DFT results

gas-phase dissociative electron attachment e⁻ + AlMe2(OSiH3) → AlMe2 + SiH3O⁻ | B2GP-PLYP-D3(BJ)//ωB97X-D3(BJ) (remark: not checked against measurements) | thermodynamic threshold energy at 0 K 2.76 eV
neutral H loss channel in DEA to gaseous CH2FCHF2 leaving CHF2CHF⁻ as a loosely bound complex, parent molecule: 1,1,2-trifluoroethane | r2SCAN-D4//ωB97X-D3(BJ) (remark: not checked against measurements) | thermodynamic threshold energy at 0 K 2.39 eV
the gas-phase dissociative ionization e⁻ + Mo(C6H6)(CO)3 → Mo(CO)3⁺ + C6H6 + 2 e⁻ | ωB97M-V//ωB97X-D3(BJ) (remark: not checked against measurements) | thermodynamic threshold energy at 0 K 10.36 eV
reaction IrO2I2(g) + e⁻ → IrO2I(g) + I⁻(g) | ωB97M-V//ωB97X-D3(BJ) (remark: not checked against measurements) | thermodynamic threshold energy at 0 K -2.51 eV